Simulation summary

the aqueous equilibrium [Au(HSO4)(OH)(H2O)2]⁺ + SO4²⁻ ⇌ [Au(SO4)2(H2O)2]⁻ + H2O, ligand, in any protonation state: sulfate by LC-ωPBE-D3(BJ)/SMD//B3LYP-D4 with no outer waters (remark: the same calculation in ωB97M-V/SMD missed its lab check; the method's mean absolute error on like measurements is 10.4 log units) => log₁₀ K_bind (25 °C) 18.3
hafnium(IV) carbide in Fm-3m, interstitial Ge (Ge_i) diffusion by PBEsol on r2SCAN geometries (remark: not checked against measurements) => migration barrier in all three dimensions 3.26 eV, solution energy at the highest saddle point, relative to bulk Ge 9.61 eV, energy cost of the true interstitial over the most stable form, where it replaces a host atom on its site 1.38 eV, diffusion barrier between interstitial sites, excluding paths that rest on a host atom's site 1.88 eV
HfO2 (monoclinic, (001) orientation) on SiO2 (amorphous), Hf atom (bonded to 5 O at 1.97 to 2.29 Å; 1.9 Å from the defect's centre; 1.1 Å into the monoclinic HfO2 from the interface) at an O vacancy (charge +1; spin moment 1 μB; 0.7 Å into the monoclinic HfO2 from the interface) in a stack by PBEsol ΔSCF on HSE06 geometries (remark: atoms' shifts narrowly missed their lab check; one small model of the interface; the frozen core made Hf's shifts 21% too large in test molecules) => initial-state component of the Hf 4f CLS vs. the same atom in the defect-free cell 0.77 eV, final-state (screening) contribution to the Hf 4f binding energy shift relative to the same atom in the defect-free structure -0.44 eV
subsurface interstitial O under the Al/Co-terminated CoAl(110) surface, the most weakly bound atom of an adsorbed layer of 4.4 O atoms/nm² (3 per cell), with the others left on the surface, most stable site up to 2.15 Å deep by rev-vdW-DF2 => largest atomic displacement in the host lattice caused by all the cell's oxygen atoms together 0.76 Å, host-lattice strain energy per cell due to all O atoms 1.46 eV
6-atom Fe cluster on the clean buckled-dimer Si(100)-p(2×2) surface, lowest form found, unreacted with the surface by rev-vdW-DF2 (remark: the same calculation in r2SCAN+rVV10 missed its lab check; an atom lies within the surface; the lowest form lies wholly beneath the top layer; the intact adatom is only metastable; a larger cell may hold a lower, longer shape; a cluster reacted with the surface in this method; its magnetic state differs between methods; the flat form isn't level) => island binding energy per atom with respect to well-separated adatoms (> 0 if bound) 0.70 eV
amorphous In-Ga-Zn-O (In:Ga:Zn = 4:2:3), In atom (bonded to 5 O; to 6 O without the defect; 2.16 Å from the defect) at an O vacancy with one H 3.5 Å away (charge -1; as H on metal; the missing O was bonded to 3 In and 1 Zn; the metals nearest to the vacant site are In at 1.9 Å, In at 2.2 Å, In at 2.2 Å, In at 2.4 Å and Zn at 2.9 Å) by DFT-r2SCAN (remark: such values missed their lab check, which had only other elements; a learned potential made the glass; it may ionize in a larger cell; metals trap two of the electrons, and in HSE06 such forms are almost never as stable as charge +1) => ¹¹⁵In nuclear quadrupole coupling constant (C_Q) -344 MHz, η (EFG) 0.52
hexagonal lanthanum sesquioxide, point defect Pt_i, with the pure elements as reservoirs by r2SCAN with HSE06 band edges (remark: a lower state may be missing; not checked against measurements) => formation energy with the Fermi level at midgap 3.89 eV, thermodynamically stable charge state at EF = E_VBM + Eg/2 0.00 e
pentatungsten trisilicide in I4/mcm, W5Si3-type structure, in tension along [001], other stresses relaxed by RPBE (remark: not checked against measurements; in r2SCAN an instability sets in before the peak) => ε_eng at peak tensile stress 37.5 %
zinc telluride in F-43m, point defect Ge_Zn, neutral by PBEsol (partly with r2SCAN force constants) + T-matrix and Boltzmann transport (remark: the same calculation in r2SCAN missed its lab check; from a small supercell, whose images affect the defect strongly) => critical defect density nc for a 10% loss of lattice thermal conductivity (LTC) at room temperature 4.8e+17 cm⁻³, critical defect density nc for a 50% loss of lattice thermal conductivity (LTC) at room temperature 2e+19 cm⁻³
1T-HfS2 in P-3m1, Bi on S's site by DD-RSH-CAM (remark: a further charge may be stable; this method missed its lab check) => most positive stable charge 5 e, lowest value of q among the stable charge states -1 e
hydroxylated α-cristobalite SiO2(101) with 4.9 single silanols per nm², reaction O-Fe(iPr-amd)* + HCOOH → O-Fe(O2CH)* + HiPr-amd (co-reactant's ligand exchange; following O-H* + Fe(iPr-amd)2 → O-Fe(iPr-amd)* + HiPr-amd; the grafted Fe is bonded to one O and one OH of the surface; iPr-amd = N,N'-diisopropylacetamidinato), 1.63 nm² cell by r2SCAN+rVV10 => transition-state Bader charge of the reacting Fe atom 1.38 e, transition-state Bader charge of the reacting H atom 0.61 e
nickel disilicide in Fm-3m, Co on Ni's site near Ni on Si's site by DFT-r2SCAN (remark: not checked against measurements; the real crystal may never be dilute in its defects; probably only metastable against splitting into two defects) => formation energy referenced to Co substituting for Si -1.00 eV
reaction Al(CH3CH(CH2)CH3)(dmap)* → Al(dmap)* + CH3CH(CH2)CH3* on Al/Cu-terminated η2-CuAl(001) (axes b < c < a), dmap: 1-dimethylamino-2-propoxide by RPBE//rev-vdW-DF2 => transition-state energy relative to the adsorbed reactant 0.79 eV
an N vacancy with added O near the interface of Si2N2O on Si(001), 0.2 Å into the Si from interface 1 by DFT-HSE06 (remark: one site in one model; includes a wider rearrangement of the stack; this method missed its lab check) => ε(0/-1) − E_VBM, Si 1.13 eV
aqueous conversion of [YBr(H2O)7]²⁺ (square antiprismatic, singlet) to [YBr(H2O)6]²⁺ (capped octahedral, singlet), balanced by liquid water by ωB97M-V/SMD//B3LYP-D4 with no outer waters (remark: not checked against measurements) => standard-state Gibbs free energy change (25 °C) 12.2 kJ mol⁻¹
clean AlN(11-20), neutral Mg atom on Al's site, 1.07 nm² cell by r2SCAN+rVV10 => mean length of the Mg atom's bonds to the host (in the top atomic layer) 2.02 Å, mean length of the Mg atom's bonds to the host (in the second atomic layer) 2.04 Å, mean length of the Mg atom's bonds to the host (in the fourth atomic layer) 2.04 Å, mean length of the Mg atom's bonds to the host (in the fifth atomic layer) 2.04 Å
single interstitial Ag atom in a-TaC, relaxed from the largest voids, mean over sites by RPBE on r2SCAN geometries (remark: the same calculation in r2SCAN missed its lab check; a learned potential made the glass; other atoms move most in some hops; an estimate, as the glass settled further at some sites; the glass settled further at some sites; some hops don't start from their lowest state; single hops understate the barrier to diffusion) => insertion energy at the transition state of the easiest hop, with respect to bulk Ag 2.65 eV
hydroxylated (-111) face of monoclinic-phase HfO2 with singly coordinated OH at 2.3 nm⁻² and bridging OH at 2.3 nm⁻², band of the bend of OH bonded to two Hf (the lower in wavenumber of 2 such; one mode per cell) at the reacting site before the step OH* + MeSO3H → O3SMe* + H2O, 1.3 nm² cell by DFT-PBEsol (remark: such values missed their lab check in r2SCAN+rVV10) => wave number (harmonic) 1022 cm^-1
thermal ALD of Mo on Mo(110) using MoCp2Cl2 followed by H2O2, doses: 10 Pa for 2 s then 100 Pa for 10 s, with 5 s purges by a mean-field microkinetic model on rev-vdW-DF2 (worse than guessing on published processes) (remark: this model missed its lab check; the precursor already loosens a ligand as it lands; the model has no sink for the precursor's carbon, so any that stays limits growth; saturation is unsure, as dense layers rebuild the surface; no growth of Mo, with solid MoO2 favoured; that may be false, as this functional puts deposition too far uphill) => net Mo growth per cycle at 300 °C 0.00 atoms/nm², net Mo growth per cycle at 400 °C 0.00 atoms/nm²
aluminum-doped cubic ZnS (space group F-43m), 3.12% Zn-site substitution, 8.0×10²⁰ cm⁻³, periodic array of neutral dopants, at the undoped r2SCAN lattice, no spin-orbit coupling by DFT-r2SCAN (remark: the same calculation in HSE06 missed its lab check) => theoretical change in Eg on adding as many electrons to the undoped host in jellium -0.018 eV
amorphous GaZnO_x (Ga/Zn = 1/1), Ga atom (neighbours O at 1.85, 1.88, 1.92 and 2.19 Å; H at 1.61 Å; nearest metal Ga at 2.86 Å; 1.61 Å from the defect) at an O vacancy holding two H (charge 0; as two H on metals; the missing O was bonded to 2 Ga and 1 Zn; nearest metals Ga at 1.8 Å, Ga at 1.9 Å, Zn at 2.4 Å, Zn at 2.6 Å and Ga at 3.4 Å) by DFT-r2SCAN (remark: not checked against measurements; a learned potential made the glass; includes a lasting rearrangement of the glass; with the core hole its sign may differ) => initial-state contribution to the Ga 1s binding energy shift from the average over Ga atoms in the defect-free film 0.20 eV, initial-state chemical shift of the Ga 1s XPS binding energy from the same atom's defect-free value 0.08 eV
glassy InGaZnO4, O atom (bonded to 2 In and 1 Ga; 3.94 Å from the defect) at an O vacancy holding one H (charge -1; as H on metal; the missing O was bonded to 3 In and 1 Zn; nearest metals In at 1.7 Å, Zn at 1.7 Å, In at 2.1 Å, In at 2.5 Å and Ga at 3.6 Å) by LAK on r2SCAN geometries (remark: such values missed their lab check; a learned potential made the glass; it may ionize in a larger cell; metals trap two of the electrons, and in HSE06 such forms are almost never as stable as charge +1) => ¹⁷O quadrupole coupling constant (C_Q) 4.93 MHz
reaction Ti(CH3)2Cp2* → Ti(cyclo[CCHCHCHCH])(CH3)2(Cp)* + H* on Si-terminated C54-TiSi2(111) precovered with 8.8 Cl per nm², 1.82 nm² cell by harmonic transition-state theory on optB88-vdW//rev-vdW-DF2 (remark: the same calculation in rev-vdW-DF2 missed its lab check on clean surfaces' barriers; the barrier may be far too high, as the path may not begin at the reactant's lowest pose; the surface itself rearranges; counts from the reactant's rearranged layer; the top may be too high, as its layer is in a higher form than the reactant's; may include a further rebuilding of the surface; may be too fast, as any rise to the separated fragments isn't counted) => log10 of the unblocked reaction probability per gas-surface encounter at 300 °C (no blocking by the layer) -21.2
near-interface H interstitial at coherently strained Al0.5Ga0.5N on GaN(0001), 0.1 Å into the Al0.5Ga0.5N from interface 2, the N face, (000-1), of GaN against Al0.5Ga0.5N, bonded to 1 Ga + 1 N at charge +1, bonded to 2 Al + 1 Ga at charge -1 by HISS (remark: one site in one model; shallow levels aren't counted) => q(EF = E_VBM), GaN 1 e, q (EF at GaN CBM) -1 e